Calculated properties

HSE06-D3(BJ) on r2SCAN+rVV10 geometries gives a bilayer of H-MoSeTe (Se-Mo-Te from the bottom) in AbA CbC stacking (stacking notation starts at the bottom, capitals mark anions) (remark: not checked against measurements; sensitive to the layer spacing, which this method didn't relax) a ΔE relative to AbA BaB stacking of 43.10 meV per unit cell.